Q: What does rev-vdW-DF2 give for a neutral Ge vacancy (V(Ge)) in GeSb₂Te₄ (R3m) (28-atom cell)?
A: The avg. 1NN radial relaxation around the defect (+ outward, − inward) is -0.030 Å and the maximum atomic displacement in the host lattice is 0.201 Å.